Calculated properties

Crystal  Symmetry  Case  Method  Remark  Result
silicon-I  -  Cr on a lattice site (CrSi), lowest-energy configuration for each charge state  DD-r2SCAN  -  isotropic principal value of the elastic dipole (positive if it expands the crystal) (charge 0) 2.7 eV
CsCl-type nickel monoaluminide  -  Ni-site Y (YNi)  DFT (PBEsol)  not checked against measurements  isotropic principal value of the elastic dipole (positive if it expands the crystal) 22.3 eV
B2 RuAl  Pm-3m  Zr on Al's site  DFT (r2SCAN)  not checked against measurements  isotropic principal value of the elastic dipole (positive if it expands the crystal) 11.8 eV
rock-salt titanium nitride  -  Ti-site Al (AlTi)  DFT (r2SCAN)  not checked against measurements  isotropic principal value of the elastic dipole (positive if it expands the crystal) -3.6 eV
NiSi2  Fm-3m  Mo on Ni's site  DFT (PBEsol)  not checked against measurements  isotropic principal value of the elastic dipole (positive if it expands the crystal) 6.8 eV